crystal	functional	remark	base-10 logarithm of the high-pressure limiting rate constant (in s⁻¹) at 200 °C	base-10 logarithm of the high-pressure limiting rate constant (in s⁻¹) at 300 °C	base-10 logarithm of the high-pressure limiting rate constant (in s⁻¹) at 400 °C
gas-phase reaction Ge(OEt)4 → Ge(OH)(OEt)3 + C2H4	transition-state theory on PBE0-D3(BJ)	not checked against measurements	-14.0	-9.1	-5.6
gas-phase reaction SiH2(NMe2)2 → Si(NMe2)2 + H2	transition-state theory on CCSD(T)//PBE0-D3(BJ)	not checked against measurements	-19.9	-14.0	-9.9
gas-phase reaction Zr(NHtBu)4 → Zr(NH2)(NHtBu)3 + Me2C=CH2	transition-state theory on ωB97M-V//PBE0-D3(BJ)	not checked against measurements	-17.8	-12.3	-8.5
gas-phase reaction GeH3(tBu) → GeH2 + isobutane	transition-state theory on r²SCAN-D4//PBE0-D3(BJ)	not checked against measurements	-10.7	-6.4	-3.3
gas-phase reaction Zr(NMe2)3(NEt2) → Zr(NHEt)(NMe2)3 + C2H4	transition-state theory on r²SCAN-D4//PBE0-D3(BJ)	not checked against measurements	-15.9	-10.8	-7.2
gas-phase reaction GeMe3(NiPr2) → GeHMe3 + iPrN=CMe2	transition-state theory on CCSD(T)//PBE0-D3(BJ)	not checked against measurements	-20.0	-14.2	-10.1
the gas-phase reaction IrHF2 → IrF + HF	transition-state theory on ωB97M(2)//PBE0-D3(BJ)	not checked against measurements; the saddle lies below the separated products; spin-orbit coupling is treated only roughly	-7.0	-3.0	-0.1
gas-phase reaction Mo(O)HBr2 → MoOBr + HBr	transition-state theory on ωB97M-V//PBE0-D3(BJ)	not checked against measurements; the saddle lies below the separated products; the products need a change of spin	-9.6	-5.1	-2.3
gas-phase reaction WHCl4 → WCl3 + HCl	transition-state theory on ωB97M-V//PBE0-D3(BJ)	not checked against measurements; spin-contaminated; the products need a change of spin	-3.8	-0.7	1.5
gas-phase reaction Pb(NEtMe)2 → PbH(NEtMe) + MeN=CHMe	transition-state theory on ωB97M-V//PBE0-D3(BJ)	not checked against measurements	0.8	3.1	4.7
the gas-phase reaction Sn(NEtMe)4 → Sn(NHMe)(NEtMe)3 + C2H4	transition-state theory on r²SCAN-D4//PBE0-D3(BJ)	not checked against measurements	-13.9	-9.2	-5.8
gas-phase reaction AlH2(OiPr) → AlH + iPrOH	transition-state theory on PBE0-D3(BJ)	not checked against measurements	-17.6	-12.1	-8.3
gas-phase reaction BMe2(NMe2) → BHMe2 + MeN=CH2	transition-state theory on PBE0-D3(BJ)	not checked against measurements	-14.6	-9.7	-6.2
the gas-phase reaction Se(iBu)2 → SeH(iBu) + Me2C=CH2	transition-state theory on r²SCAN-D4//PBE0-D3(BJ)	not checked against measurements	-13.6	-8.7	-5.2
gas-phase reaction SiMe3(vinyl) → SiHMe3 + C2H2	transition-state theory on CCSD(T)//PBE0-D3(BJ)	not checked against measurements	-27.5	-20.3	-15.3
gas-phase reaction RuHF2 → RuF + HF	transition-state theory on CCSD(T)//PBE0-D3(BJ)	not checked against measurements; the saddle lies below the separated products; spin-orbit coupling is treated only roughly	-5.5	-1.7	0.9